Calculated properties

hydroxylated α-Al$_{2}$O$_{3}$(0001) surface with 15.3 bridging OH groups per nm², band of the symmetric Mo-F stretch of F bonded to Mo (mixed with the bend of OH bonded to two Al; one mode per cell) at the reacting site after the step O-MoF5* + H2O → O-MoF4(OH)* + HF (earlier: MoF6 binds at O-H and loses F as HF), supercell cross-section 1.4 nm²; r2SCAN+rVV10 (remark: the product may have lower forms; less sure, as it couples to atoms that were held); relative contribution of the named vibration to the band 47 %
α-cristobalite SiO$_{2}$(101) with a single-silanol density of 4.9 nm⁻², band of the bend of OH bonded to Hf and Si (mixed with the bend of OH bonded to Si; motion of the slab's own bonds; 2 modes per cell) at the reacting site after the step Hf-O-H* + SiH3(NiPr2) → Hf-O-SiH3* + HNiPr2 (earlier: HfCl4 binds at O-H and loses Cl as HCl, then H2O replaces the grafted group's Cl with OH, releasing HCl (three times)), supercell cross-section 1.6 nm²; r2SCAN+rVV10 (remark: the product may have lower forms); relative contribution of the named vibration to the band 39 %
(2×1) Si(001) with H termination everywhere else, band of the twist of GeH2 bonded to two Si (mixed with the wag of GeH2 bonded to two Si; one mode per cell) at the reacting site before the step Cl* + H* → HCl(g) (with one atom from each of two neighbouring top atoms that aren't dimerised (GeH-Cl and GeH-H); each site atom also has an outer H), supercell cross-section 2.4 nm²; r2SCAN+rVV10; relative contribution of the named vibration to the band 78 %
Si$_{3}$N$_{4}$ (amorphous, surface NH$_{2}$: 4.3 nm⁻², surface NH: 4.3 nm⁻²), band of the wag of NH2 bonded to Si (one mode per cell), supercell cross-section 1.2 nm²; r2SCAN+rVV10 (remark: one small patch, and a learned potential made the glass; less sure, as it couples to atoms that were held); relative contribution of the named vibration to the band 64 %
bare (110)-oriented W, band of the up-and-down vibration of H bonded to three W (mixed with the in-plane vibration of H bonded to three W; one mode per cell) at the reacting site before the step Cl* + H* → HCl (earlier: HCl dissociates at a bond to H), supercell cross-section 1.1 nm²; r2SCAN+rVV10; relative contribution of the named vibration to the band 60 %
hydroxylated monoclinic HfO$_{2}$(001) (bridging OH density 7.6 nm⁻²), band of the bend of OH bonded to two Hf (mixed with the bend of OH bonded to three Hf; the 4th highest in wavenumber of 5 such; one mode per cell) at the reacting site after the step O-H* + HfCl4 → O-HfCl3* + HCl, supercell cross-section 1.1 nm²; r2SCAN+rVV10 (remark: the product may have lower forms; less sure, as it couples to atoms that were held); relative contribution of the named vibration to the band 51 %
AlN(10-10), with one NH2 on each top Al and one H on each top N, band of the scissor of NH2 bonded to Al and Hf (mixed with the scissor of NH2 bonded to Al; one mode per cell) at the reacting site after the step N-H* + HfCl4 → N-HfCl3* + HCl, 0.9 nm² cell; r2SCAN+rVV10 (remark: noisy force constants; the product may have lower forms); relative contribution of the named vibration to the band 55 %
4H-SiC(0001) surface with each topmost Si atom terminated by one OH group, band of the rock of CH3 bonded to Si (mixed with the antisymmetric Si-C stretch of CH3 bonded to Si; the 2nd highest in wavenumber of 3 such; 2 modes per cell) at the reacting site after the step O-H* + SiMe3(NMe2) → O-SiMe3* + HNMe2, supercell cross-section 1.0 nm²; r2SCAN+rVV10 (remark: an idealized termination; the product may have lower forms); relative contribution of the named vibration to the band 68 %
clean 2×1-reconstructed Ge(001) surface, band of the scissor of SiH2 bonded to Ge and Si (mixed with the antisymmetric deformation of SiH3 bonded to Si; one mode per cell) at the reacting site after the step Si2H6(g) → Si2H5* + H* (at neighbouring atoms of two dimers in one row (bare Ge and bare Ge)), supercell cross-section 2.6 nm²; r2SCAN+rVV10 (remark: the product may have lower forms); relative contribution of the named vibration to the band 72 %